Calculated properties

With rev-vdW-DF2, we obtain for solid C4H11ClSi (SMILES C[Si](C)(C)CCl) (molecular crystal, space group Pna21, 4 formula units per primitive cell) a mean Si-C bond length of 1.884 Å, a shortest intermolecular Cl-H contact of 2.75 Å, a shortest intermolecular H-H contact of 2.28 Å and a shortest intermolecular C-H contact of 2.92 Å.

Calculations on TiO2:Al,Cl (α-PbO2 structure, 1 Al_Ti and 1 Cl_O per cell of 8 f.u.) (lowest arrangement found, stress-free, space group P1) with HSE06 on r2SCAN+rVV10 geometries (remark: not checked against measurements; the α-PbO2-type cell's phonons weren't tested) yield a calculated band gap of 4.06 eV.

Calculations on tetragonal Co2YSi2 (I4/mmm) with TASK (remark: not checked against measurements) yield a Fermi surface area summed over both spins of 21.1 Å⁻², a mean Fermi velocity of 5.25 ×10⁵ m/s and a density of states at the Fermi level of 0.414 states/(eV atom).

With harmonic transition-state theory on optB88-vdW//rev-vdW-DF2, we obtain for the reaction chain-C6* → CCCCC* + C* on Al/Ni-terminated NiAl(110) (chain-C6: a chain of bare carbon atoms) (remark: the same calculation in rev-vdW-DF2 missed its lab check on barriers) a log10 of the forward rate constant in s⁻¹ (200 °C) of -3.0, a log10 of the forward rate constant in s⁻¹ (300 °C) of -0.4, a log10 of the forward rate constant in s⁻¹ (400 °C) of 1.4 and a log10 of the backward rate constant in s⁻¹ (300 °C, per site at unit coverages) of 1.0.

With HISS + transition-state theory with r2SCAN prefactors, we obtain for H interstitial in amorphous In-Ga-O (In:Ga = 1:5) (180-atom sample no. 4) (remark: a learned potential made the glass; the activation energy is too high, to judge by measurements) a log10 of the defect's diffusivity in cm²/s (charge +1, at 100 °C) of -20.4, a log10 of the defect's diffusivity in cm²/s (charge +1, at 200 °C) of -16.3, a log10 of the defect's diffusivity in cm²/s (charge +1, at 300 °C) of -13.6 and a log10 of the defect's diffusivity in cm²/s (charge +1, at 400 °C) of -11.8.

With CCSD(T) with measured sublimation enthalpies, we obtain for the reaction Rh(CH2CHCH2)3(g) + 21/2 H2(g) → Rh(s) + 9 CH4(g) a reaction enthalpy at 298 K of -9.60 eV.

With r2SCAN, we obtain for Al2O3 (R-3c) (corundum-type structure, in tension along [10-11], other stresses relaxed) (remark: not checked against measurements) an engineering tensile strain at the peak stress of 13.9 %.

Calculations on an isolated pair of neutral Ru and La atoms (lowest electronic state found, relative to the separate atoms) with scalar-relativistic CCSD(T) (remark: not checked against measurements; less sure, as one determinant describes the pair poorly) yield an interaction energy (1.8 Å apart) of -2.357 eV and an interaction energy (2 Å apart) of -4.955 eV.

With r2SCAN+rVV10, we obtain for one P atom on free-standing pristine monolayer h-BN (at the transition state for passing through) (remark: bonds of the sheet break open; the guest pulls one of the sheet's atoms from its place) a deformation energy of the sheet of 10.97 eV and a net spin moment of 1 μB.

Calculations on the initial uptake of bis(cyclopentadienyl)dihydridomolybdenum after the inhibitor aniline (100 Pa; a layer with a one-molecule gap in each cell wherever it stays) on clean Mo(110) vs. amorphous SiO2 with 4.1 OH/nm² (precursor at 10 Pa) with transition-state theory on rev-vdW-DF2//r2SCAN+rVV10 (no better than guessing on published processes) (remark: this method missed its lab check on sticking probabilities; first steps on ideal surfaces, not a film's selectivity; one patch of a glass that a learned potential made; the limits are for a further step that takes 1 s or no time; the slab has a lower form; this approach missed its lab check on selectivity; uptake on Mo(110) may be too high; uptake on SiO2 may be too high) yield a lower limit of log10 of the uptake rate on Mo(110) over that on SiO2 (150 °C) of 4.5, a lower limit of log10 of the uptake rate on Mo(110) over that on SiO2 (250 °C) of 4.5, a upper limit of log10 of the uptake rate on Mo(110) over that on SiO2 (150 °C) of 7.5 and a upper limit of log10 of the uptake rate on Mo(110) over that on SiO2 (250 °C) of 6.9.

With r2SCAN-D4//ωB97X-D3(BJ), we obtain for the gas-phase dissociative electron attachment e⁻ + Mo(NtBu)(NMe2) → Mo(NtBu) + NMe2⁻ (remark: not checked against measurements; a ground state's spin is unsure) a thermochemical threshold energy at 0 K of 3.41 eV.

With scalar-relativistic PBE0, we obtain for the Xe–Hg pair (neutral atoms, isolated) (lowest electronic state found, relative to the separate atoms) (remark: not checked against measurements) an interaction energy (2.6 Å apart) of 1.430 eV, an interaction energy (2.8 Å apart) of 0.794 eV, an interaction energy (3 Å apart) of 0.432 eV, an interaction energy (3.25 Å apart) of 0.193 eV, an interaction energy (3.5 Å apart) of 0.078 eV and an interaction energy (3.75 Å apart) of 0.026 eV.